{"compound": "MgZnO2", "space_group": "C222", "system": "neutral Zn vacancy (site 1 of 2), 24-atom cell, from the pure elements", "method": "LDA", "remark": "doubtful: it includes the strain energy of another functional's geometry", "defect formation enthalpy ΔHf [eV]": 6.35}
{"compound": "B11 TiAu", "space_group": "P4/nmm", "system": "Ni substituting for Ti, 1 in 16", "method": "HSE06", "ΔE_sub [eV]": 1.66}
{"compound": "Sr₂NiCu", "space_group": "P6₃/mmc", "system": "(10-10) facet, film thickness 3.6 Å", "method": "r2SCAN+rVV10", "DOS near EF (about ±0.2 eV) [states/eV per atom]": 0.644}
{"compound": "Sc2S3", "system": "sheet", "method": "TPSS", "ionization potential (IP) [eV]": 7.11}